{"formula": "Nb₈ReWMo₂", "sg": "C2/m", "xc": "r²SCAN", "DOS near E_F (about ±0.4 eV) [states/eV per atom]": 0.752}
{"formula": "diiron silicide", "sg": "P4/mmm", "case": "iron-site osmium (next to 12 Fe and 2 Si), 1 out of 16", "xc": "GGA-PBEsol", "lattice parameter along the a axis [Å]": 2.696, "length of lattice vector c [Å]": 8.626, "average distance from the dopant site to its 14 nearest neighbors [Å]": 2.614, "change in average atomic volume [%]": 0.141}
{"formula": "ZrSnS4", "case": "sheet", "xc": "HSE", "calculated largest energy gap near the Fermi level [eV]": 1.195, "calculated gap between the highest occupied and lowest unoccupied levels [eV]": 1.195}
{"formula": "HfZr₅In₄", "sg": "P4/mmm", "case": "(110) facet, 6.6 Å thick film", "xc": "GGA-PBEsol", "DOS near E_F (about ±0.2 eV) [states/eV per atom]": 1.194}